First-principles data

the reaction HCOOH* → COOH* + H* on Mo(110) precovered with 1.7 PhEt per nm², 1.75 nm² cell, PhEt: ethylbenzene by harmonic transition-state theory on rev-vdW-DF2 (remark: this method missed its lab check on clean surfaces' barriers; the barrier may be too high, as the path starts above the reactants' lowest state; the search may have missed a lower arrangement of the layer; any barrier to entering the layer is left out) -> log10 of the probability of reaction per impinging gas molecule at 300 °C, provided the layer does not block it 0.0